Simulation summary

r2SCAN meta-GGA run on orthorhombic TlZnInF6 (space group No. 74) finished: calculated bandgap = 4.29 eV
HSE06 hybrid DFT run on orthorhombic UFeSi (space group No. 62) finished: calculated bandgap = 0.00 eV
HSE06 hybrid DFT run on Y2AgCuO4 (space group P-6m2) finished: calculated bandgap = 3.41 eV
HSE06 hybrid DFT run on triclinic C7H6Cl2O3S (space group No. 2) finished: calculated bandgap = 3.60 eV